CsCl-type LuHg (Pm-3m), r2SCAN structure
functional: LAK + Boltzmann transport with a constant mean free path
remark: not checked against measurements
three-axis average of the transverse orbital MR at a field-mean free path product of 100 T nm: 1.1 %
three-axis average of the transverse orbital MR at a field-mean free path product of 1000 T nm: 24 %
orbital contribution to the longitudinal magnetoresistance at Bλ = 100 T nm, averaged over x, y and z: 0.19 %
orbital contribution to the longitudinal magnetoresistance at Bλ = 1000 T nm, averaged over x, y and z: 3.6 %

hexagonal CaMg$_{2}$ (P6$_{3}$/mmc, #194), DFT-r2SCAN optimised crystal structure
functional: PBEsol + Boltzmann transport with a constant mean free path
remark: not checked against measurements
three-axis average of the transverse orbital MR at a field-mean free path product of 100 T nm: 7.0 %
three-axis average of the transverse orbital MR at a field-mean free path product of 1000 T nm: 120 %
orbital contribution to the longitudinal magnetoresistance at Bλ = 100 T nm, averaged over x, y and z: 3.1 %
orbital contribution to the longitudinal magnetoresistance at Bλ = 1000 T nm, averaged over x, y and z: 35 %

orthorhombic Pt$_{5}$Al$_{3}$ (Pbam, #55), after r2SCAN structural relaxation, unit cell with c < a < b
functional: HSE06 + Boltzmann transport with a constant mean free path
remark: not checked against measurements
three-axis average of the transverse orbital MR at a field-mean free path product of 100 T nm: 1.4 %
three-axis average of the transverse orbital MR at a field-mean free path product of 1000 T nm: 38 %
orbital contribution to the longitudinal magnetoresistance at Bλ = 100 T nm, averaged over x, y and z: 0.47 %
orbital contribution to the longitudinal magnetoresistance at Bλ = 1000 T nm, averaged over x, y and z: 9.2 %

D019 Al$_{3}$Y (P6$_{3}$/mmc, #194), DFT-r2SCAN optimised crystal structure
functional: HSE06 + Boltzmann transport with a constant mean free path
remark: not checked against measurements
three-axis average of the transverse orbital MR at a field-mean free path product of 100 T nm: 2.6 %
three-axis average of the transverse orbital MR at a field-mean free path product of 1000 T nm: 59 %
orbital contribution to the longitudinal magnetoresistance at Bλ = 100 T nm, averaged over x, y and z: 1.4 %
orbital contribution to the longitudinal magnetoresistance at Bλ = 1000 T nm, averaged over x, y and z: 31 %

B2 LiPd, DFT-r2SCAN optimised crystal structure
functional: r²SCAN + spin-orbit coupling + Boltzmann transport with a constant mean free path
remark: not checked against measurements
three-axis average of the transverse orbital MR at a field-mean free path product of 100 T nm: 0.23 %
three-axis average of the transverse orbital MR at a field-mean free path product of 1000 T nm: 4.2 %
orbital contribution to the longitudinal magnetoresistance at Bλ = 100 T nm, averaged over x, y and z: 0.022 %
orbital contribution to the longitudinal magnetoresistance at Bλ = 1000 T nm, averaged over x, y and z: 0.65 %

hexagonal CaRh$_{3}$B$_{2}$ (P6/mmm, #191), DFT-r2SCAN optimised crystal structure
functional: PBEsol + Boltzmann transport with a constant mean free path
remark: not checked against measurements
three-axis average of the transverse orbital MR at a field-mean free path product of 100 T nm: 1.8 %
three-axis average of the transverse orbital MR at a field-mean free path product of 1000 T nm: 48 %
orbital contribution to the longitudinal magnetoresistance at Bλ = 100 T nm, averaged over x, y and z: 0.36 %
orbital contribution to the longitudinal magnetoresistance at Bλ = 1000 T nm, averaged over x, y and z: 9.5 %

tetragonal yttrium dicarbide, DFT-r2SCAN optimised crystal structure
functional: LAK + Boltzmann transport with a constant mean free path
remark: not checked against measurements
three-axis average of the transverse orbital MR at a field-mean free path product of 100 T nm: 0.87 %
three-axis average of the transverse orbital MR at a field-mean free path product of 1000 T nm: 15 %
orbital contribution to the longitudinal magnetoresistance at Bλ = 100 T nm, averaged over x, y and z: 0.15 %
orbital contribution to the longitudinal magnetoresistance at Bλ = 1000 T nm, averaged over x, y and z: 3.5 %

MoSn2 (P6222), r2SCAN structure
functional: PBEsol + Boltzmann transport with a constant mean free path
remark: not checked against measurements
three-axis average of the transverse orbital MR at a field-mean free path product of 100 T nm: 2.5 %
three-axis average of the transverse orbital MR at a field-mean free path product of 1000 T nm: 75 %
orbital contribution to the longitudinal magnetoresistance at Bλ = 100 T nm, averaged over x, y and z: 0.79 %
orbital contribution to the longitudinal magnetoresistance at Bλ = 1000 T nm, averaged over x, y and z: 16 %

Sr7Au3 (P63mc), r2SCAN structure
functional: HSE06 + Boltzmann transport with a constant mean free path
remark: not checked against measurements
three-axis average of the transverse orbital MR at a field-mean free path product of 100 T nm: 4.3 %
three-axis average of the transverse orbital MR at a field-mean free path product of 1000 T nm: 94 %
orbital contribution to the longitudinal magnetoresistance at Bλ = 100 T nm, averaged over x, y and z: 1.6 %
orbital contribution to the longitudinal magnetoresistance at Bλ = 1000 T nm, averaged over x, y and z: 23 %

Ni2CuSb (Fm-3m), r2SCAN structure
functional: r²SCAN + spin-orbit coupling + Boltzmann transport with a constant mean free path
remark: not checked against measurements; the lattice has imaginary phonons at 295 K in one or more functionals
three-axis average of the transverse orbital MR at a field-mean free path product of 100 T nm: 0.39 %
three-axis average of the transverse orbital MR at a field-mean free path product of 1000 T nm: 13 %
orbital contribution to the longitudinal magnetoresistance at Bλ = 100 T nm, averaged over x, y and z: 0.18 %
orbital contribution to the longitudinal magnetoresistance at Bλ = 1000 T nm, averaged over x, y and z: 6.9 %

tetragonal Pd$_{8}$In$_{2}$Se (P4/mmm, #123), DFT-r2SCAN optimised crystal structure
functional: HSE06 + Boltzmann transport with a constant mean free path
remark: not checked against measurements
three-axis average of the transverse orbital MR at a field-mean free path product of 100 T nm: 2.3 %
three-axis average of the transverse orbital MR at a field-mean free path product of 1000 T nm: 54 %
orbital contribution to the longitudinal magnetoresistance at Bλ = 100 T nm, averaged over x, y and z: 0.67 %
orbital contribution to the longitudinal magnetoresistance at Bλ = 1000 T nm, averaged over x, y and z: 14 %

rock-salt lutetium monotelluride (Fm$\bar{3}$m, #225), DFT-r2SCAN optimised crystal structure
functional: PBEsol + Boltzmann transport with a constant mean free path
remark: not checked against measurements; without dispersion, so weakly bound layers or chains may lie too far apart; the lattice has imaginary phonons at 295 K in one or more functionals
three-axis average of the transverse orbital MR at a field-mean free path product of 100 T nm: 0.86 %
three-axis average of the transverse orbital MR at a field-mean free path product of 1000 T nm: 15 %
orbital contribution to the longitudinal magnetoresistance at Bλ = 100 T nm, averaged over x, y and z: 0.44 %
orbital contribution to the longitudinal magnetoresistance at Bλ = 1000 T nm, averaged over x, y and z: 2.6 %